## HfSn4O10 (space group No. 51), (100) face
DFT-r2SCAN results
surface energy: 1.28 J/m2